Calculated properties

[r2SCAN meta-GGA] an O vacancy with added F near the interface of amorphous ZrO2 on amorphous Al2O3, 0.1 Å into the amorphous Al2O3 from interface 1 (remark: one site in one model; a metastable level in HSE06; the glass itself may hold the carrier; the defect moves or rebonds away from this site; includes a wider rearrangement of the stack; the same calculation in HSE06 missed its lab check): thermodynamic transition level ε(+1/0) relative to the valence band maximum of amorphous ZrO2 = 3.81 eV